{"compound": "ScSbV2O8", "space_group": "#3", "method": "r2SCAN", "remark": "doubtful", "electron effective mass [m_e]": 2.69}
{"compound": "Ca3GaO", "space_group": "#221", "method": "SOGGA11", "volume [Å³/atom]": 23.7}
{"compound": "AuGaSSe", "space_group": "R3m", "system": "on the lattice of InGaSSe", "method": "r²SCAN+D4", "density of states within about 0.2 eV of the Fermi level [states/eV per atom]": 0.557}
{"compound": "Ca2Rh3Cd", "space_group": "#166", "system": "lattice fixed to that of Ca2Rh3Zn", "method": "HSE06", "calculated band gap [eV]": 0.00}
{"compound": "W2MoAl", "space_group": "#131", "method": "HISS", "density of states within about 0.2 eV of the Fermi level [states/eV per atom]": 0.323}
{"compound": "In2SnF4", "space_group": "#139", "method": "vdW-DF-cx", "lowest optical phonon at the zone centre (negative if imaginary) [cm⁻¹]": 55.53}
{"compound": "RbAgBr2", "space_group": "#166", "system": "lattice fixed to that of RbKBr2", "method": "GW (G0W0@r²SCAN)", "calculated smallest direct gap [eV]": 4.240}
{"compound": "Sr2HfO3F2", "space_group": "#129", "method": "SevenNet-l3i5 (machine-learned potential)", "lowest optical phonon at the zone centre (negative if imaginary) [cm⁻¹]": -30.90}
{"compound": "RhAg2", "space_group": "I4/mmm", "method": "r2SCAN", "Drude plasma energy (along c) [eV]": 5.477, "resistivity times mean free path, ρλ (mean over directions) [10⁻¹⁶ Ω m²]": 8.685, "resistivity times mean free path, ρλ (in the basal plane) [10⁻¹⁶ Ω m²]": 7.194, "resistivity times mean free path, ρλ (along c) [10⁻¹⁶ Ω m²]": 14.84}
{"compound": "CaInCrF6", "space_group": "#149", "method": "LDA", "electron effective mass [m_e]": 2.23}
{"compound": "PbHgSnS3", "space_group": "P3m1", "method": "PET-OMat-S (machine-learned potential)", "formation energy [eV/atom]": -0.30}
{"compound": "LaRh2Zn3", "space_group": "#191", "method": "SevenNet-l3i5 (machine-learned potential)", "shear modulus (Hill average) [GPa]": 15.94, "Young's modulus (Hill average) [GPa]": 45.75, "elastic constant C11 [GPa]": 115.0, "elastic constant C12 [GPa]": 112.2, "elastic constant C13 [GPa]": 104.4, "elastic constant C33 [GPa]": 216.7}
{"compound": "AlNbO4", "space_group": "P21/c", "method": "AM05", "volume [Å³/atom]": 10.5}
{"compound": "Ga2Al2N3Sb", "space_group": "#35", "method": "MS-PBEl", "density of states within about 0.2 eV of the Fermi level [states/eV per atom]": 0.287}
{"compound": "SrZrP2O8", "space_group": "P-3", "method": "HISS+SOC", "lowest optical phonon at the zone centre (negative if imaginary) [cm⁻¹]": -55.55}
{"compound": "In2B2PAs3", "space_group": "Cm", "method": "PBEsol", "formation energy [eV/atom]": 0.18}
{"compound": "InAlS3", "space_group": "#160", "method": "vdW-DF2", "hole mass (harmonic mean over directions) [m_e]": 1.048}
{"compound": "CsNa2YCl6", "space_group": "R3", "method": "r2SCAN", "lattice constant a [Å]": 7.198, "lattice constant c [Å]": 19.80, "density [g/cm³]": 2.694, "mean distance to the nearest neighbour [Å]": 2.752}
{"compound": "Cr2In", "space_group": "#139", "method": "r2SCAN", "formation energy [eV/atom]": 0.44}
{"compound": "Zr2AuZn", "space_group": "#25", "method": "r²SCAN+rVV10", "remark": "doubtful: it includes the strain energy of another functional's geometry", "formation energy [eV/atom]": -0.39}
{"compound": "LaZrB4", "space_group": "#191", "method": "mBEEF", "formation energy [eV/atom]": -0.65}
{"compound": "CrNbC2", "space_group": "#25", "method": "PBEsol", "formation energy [eV/atom]": -0.04}
{"compound": "Cs2SeSO5", "space_group": "#1", "method": "HSE06", "remark": "doubtful: it includes the strain energy of another functional's geometry", "energy of mixing from Cs2Se2O5 and Cs2S2O5 in the P1 structure [meV/atom]": 1.901}
{"compound": "Pt2Al3", "space_group": "#139", "method": "PET-MAD-S 1.6 (machine-learned potential)", "volume [Å³/atom]": 14.8}
{"compound": "A-type yttrium(III) oxide", "method": "GAM", "lowest optical phonon at the zone centre (negative if imaginary) [cm⁻¹]": 128.7}
{"compound": "IrRh3", "space_group": "P-6m2", "method": "PBEsol", "resistivity from phonons at 300 K (in the basal plane) [μΩ cm]": 10.34, "resistivity from phonons at 300 K (along c) [μΩ cm]": 7.380, "electron-phonon coupling constant λ": 0.494, "electrons' mean free path at 300 K [nm]": 4.863}
{"compound": "NbZnI4", "space_group": "#12", "system": "lattice fixed to that of NbCdI4", "method": "HISS", "remark": "doubtful: the cells may be in different spin or electronic states, so their differences needn't come from the stated change", "density of states within about 0.2 eV of the Fermi level [states/eV per atom]": 0.358}
{"compound": "YIn2GaN4", "space_group": "P3m1", "method": "r2SCAN", "lowest optical phonon at the zone centre (negative if imaginary) [cm⁻¹]": 58.46, "mean lattice thermal conductivity at 300 K [W/(m K)]": 28.75, "lattice thermal conductivity across the c axis at 300 K [W/(m K)]": 34.55, "lattice thermal conductivity along the c axis at 300 K [W/(m K)]": 17.16, "mean lattice thermal conductivity at 300 K with a single isotope of each element [W/(m K)]": 29.06}
{"compound": "LuBiV2O8", "space_group": "#82", "method": "PBEsol", "remark": "doubtful", "hole mass (harmonic mean over directions) [m_e]": 1.454}
{"compound": "Cu2Ge4Sb5As", "space_group": "Cm", "method": "PET-OMat-S (machine-learned potential)", "shear modulus (Hill average) [GPa]": 20.12, "Young's modulus (Hill average) [GPa]": 52.96, "highest zone-centre vibration of the computed cell [cm⁻¹]": 231.6, "energy of mixing from CuGe2As3 and CuGe2Sb3 in the Imm2 structure [meV/atom]": 1.282, "Poisson's ratio (Hill average)": 0.316, "longitudinal speed of sound in a polycrystal [km/s]": 3.687}
{"compound": "LiSc2TaO6", "space_group": "#14", "method": "r2SCAN", "volume [Å³/atom]": 11.0}
{"compound": "Mo3Rh2Pt", "space_group": "#123", "system": "lattice fixed to that of V3Rh2Pt", "method": "HSE12s", "density of states within about 0.2 eV of the Fermi level [states/eV per atom]": 0.341}